Formula & Space group & System & Theory & Remark & Result \\
\hline
OH-terminated α-cristobalite SiO$_2$(101) bearing 4.9 single Si–OH groups per square nanometer & - & N atom (in C2CoNO3; bonded to O and Co) of the adsorbed product of the step Co(CO)3(NO) → Co(CO)2(NO)* + CO, surface concentration Γ = 0.61 nm⁻² & r2SCAN ΔSCF on r2SCAN+rVV10 geometries & not checked against measurements; the product may have lower forms & change in nitrogen 1s binding energy from that of nitrogen bonded to oxygen and cobalt in Co(CO)$_3$(NO) vapor -1.37 eV; initial-state contribution to the N 1s core-level shift relative to N bonded to O and Co in gaseous Co(CO)$_3$(NO) -0.70 eV; ΔE$_{final}$ N 1s vs. N bonded to O and Co in Co(CO)$_3$(NO) vapour -0.67 eV \\
amorphous In-Zn oxide (In:Zn = 2:1) & - & O atom (bonded to 2 In and 1 Zn at 1.98 to 2.15 Å), defect-free, quenched sample 4 & r2SCAN with semicore states & such values missed their lab check; a learned potential made the glass & C_Q(¹⁷O) 3.89 MHz \\
amorphous-phase La$_2$Si$_2$O$_7$ & - & one H2 molecule & PBE0-D3(BJ) on r2SCAN+rVV10 geometries & not checked against measurements; a learned potential made the glass & E$_{sol}$ (most stable site, vs. free gas, < 0 if bound, median of 5 cells) -0.10 eV \\
neutral aqueous hydrolysis of SiF$_3$–N(CH$_3$)$_2$ (a cluster mimicking SiCN) at the Si–N bond & - & associative mechanism in pure water, 3 extra explicit H2O, alternative to the lowest-energy path found & LC-ωPBE-D3(BJ)/SMD//B3LYP-D4 & this method missed its lab check; a structure keeps a stray imaginary mode; ωB97M-V's Si-N barriers are far below those from measured etch rates & Gibbs energy of activation at 25 °C taken as the largest increase from the reactants or any preceding minimum 51.8 kJ mol⁻¹ \\
180° domain wall of (010) orientation in Hf$_{0.875}$Ti$_{0.125}$O$_2$ in its polar orthorhombic Pca2_1 structure & - & tetragonal distortion pattern reversed across the wall, polar layers aligned, Pbca-like at the wall, single random configuration of 168 sites & HSE06 on r2SCAN+rVV10 geometries & not checked against measurements & DW energy -2 mJ/m² \\
silicon-I & - & Te-Ge pair (Te$_\text{Si}$–Ge$_\text{Si}$), charge +1, spin 1/2, about C3v symmetry, nucleus: Si with 4 Si at 2.35 to 2.36 Å, 10.06 Å from the atom with the most spin, mean of 3 alike & PBEsol on HSE06 geometries & probably depends on the cell's size; sensitive to the k-mesh & ∫(ρ↑ − ρ↓) dV over the atom's Voronoi cell 0.005 electrons \\
clean In$_{0.5}$Ga$_{0.5}$As(110) surface & - & O atom (in O2; bonded to O, and to As of the surface) of reacted O3 (split into O2 (on As and Ga) and O (on As and Ga)), surface concentration Γ = 0.69 nm⁻² & HSE06 ΔSCF on r2SCAN+rVV10 geometries & its lab check passed, but had no case like this; the alloy is an ordered stand-in; other products may be lower; less sure, as electrons probably drifted into a level that the hole pulls down & O 1s binding energy (referenced to the vacuum level of the adsorbate-free surface, calibrated to one measured line) 536.59 eV \\
monoclinic HfO2(001) on amorphous SiO2 & - & O atom (bonded to 1 Si at 1.60 Å and 1 Hf at 2.00 Å with an angle of 129°; 8.1 Å from the defect's centre; 0.9 Å into the amorphous SiO2 from the other interface) at interstitial H (charge -1; 4.7 Å into the amorphous SiO2 from the interface) in a stack & HSE06 ΔSCF & atoms' shifts narrowly missed their lab check; one small model of the interface & ΔE$_B$(O 1s) relative to the same atom in the defect-free system -0.26 eV \\
O-covered W(110) (0.50 ML, threefold sites, 2×1) & - & S atom (in SH; bonded to H, and to 3 W of the surface) of the adsorbed product of the step H2S → SH* + H* (H2S dissociates at a bond to H), surface concentration Γ = 0.88 nm⁻² & r2SCAN ΔSCF on r2SCAN+rVV10 geometries & not checked against measurements; the product may have lower forms & S 2p3/2 BE shift from S with 2 bonded H neighbors in H$_2$S vapor (WF of the adsorbate-free surface added) -2.78 eV; sulfur 2p3/2 chemical shift (initial-state part, relative to sulfur bonded to 2 H in H$_2$S vapour, after adding the work function of the surface without adsorbates) 1.20 eV; final-state (FS) term of the S 2p3/2 CLS (ref. S bound to 2 H in H$_2$S gas, adsorbate-free surface WF added) -3.98 eV \\
monoclinic HfO2 & P21/c & In on Hf's site next to N on O's site, charge -1, spin 1/2, on the O site with 3 Hf at a mean 2.08 Å, about C1 symmetry, nucleus: In with 1 N at 2.11 Å and 5 O at 2.11 to 2.26 Å, part of the defect, 2.11 Å from the atom with the most spin & HSE06 & this charge is never the stable one; the isotropic part lacks core polarization & principal ¹¹⁵In hyperfine coupling constant of smallest magnitude -212 MHz; indium-115 hyperfine tensor eigenvalue with the second-largest absolute value -222 MHz; principal ¹¹⁵In hyperfine coupling constant of largest magnitude -227 MHz \\
bare cubic TaN(100) & - & recoil ejection of N from the surface, kick 50° from the outward normal at a random open azimuth to the N atom, which has 5 N-Ta bonds to the surface and is outermost, 0.77 nm² cell at 0 K, one trajectory after a recoil of 11.22 eV & r2SCAN molecular dynamics & - & force on N at 6.67 fs (positive back toward the surface) -0.74 eV/Å; force on N at 13.05 fs (positive back toward the surface) 1.28 eV/Å; force on N at 19.12 fs (positive back toward the surface) 3.55 eV/Å; force on N at 28.3 fs (positive back toward the surface) 2.51 eV/Å; force on N at 39.39 fs (positive back toward the surface) 1.09 eV/Å; force on N at 55.92 fs (positive back toward the surface) 0.43 eV/Å \\
beta-Si3N4 & P63/m & vanadium (V, which isn't a vacancy) on Si's site, charge -1, spin 1, about Cs symmetry, nucleus: Si with 4 N at 1.67 to 1.75 Å, 2.96 Å from the atom with the most spin, mean of 2 alike & PBEsol on HSE06 geometries & the isotropic part lacks core polarization & isotropic ²⁹Si hyperfine parameter A$_{iso}$ -15.7 MHz; anisotropic ²⁹Si hyperfine constant b (A∥ = a + 2b) -0.81 MHz \\
atomic Cl adsorbed on Si-terminated NbSi2(10-12) precovered with 6.5 Br per nm² & - & 1.53 nm² cell & rev-vdW-DF2 & the surface itself rearranges & minimum adsorbate–surface Cl–Si distance 2.12 angstrom \\
Sb-doped Zn$_2$SnO$_4$ (P$_{4122}$) with 6.25% of the Sn sites substituted (7.7×10²⁰ cm⁻³) & - & periodic neutral impurities, r2SCAN lattice of the undoped host, spin-orbit coupling neglected & r2SCAN & not checked against measurements & no. of mobile electrons per dopant atom 1 \\
amorphous In-Ga-Zn oxide (In:Ga:Zn = 1:3:2) & - & O atom (bonded to 3 Ga; 2.89 Å from the defect) at interstitial H (charge +1; as a hydroxyl; nearest metals Ga at 2.4 Å, Zn at 2.6 Å, Ga at 2.7 Å, Ga at 2.9 Å and Zn at 3.0 Å) & r2SCAN & not checked against measurements; a learned potential made the glass; without the cell's charged background, about 0.2 eV higher per unit of positive charge; with the core hole its sign may differ & initial-state oxygen 1s core-electron binding energy minus its mean value in the film without defects 1.09 eV; O 1s binding energy shift in the initial-state approximation, relative to the same atom without the defect 0.09 eV \\
the gas-phase ligand exchange WH3Cl2 + AlH3 → WH4Cl + AlH2Cl & - & - & PW6B95-D3(BJ)//ωB97X-D3(BJ) & not checked against measurements; one step's saddle wasn't found in DFT; part of the path wasn't followed, so the barrier may be higher; strong spin-orbit coupling is left out & enthalpy of TS 1 of 2 at 298 K relative to the separated reactants, doublet surface -140.6 kJ mol⁻¹ \\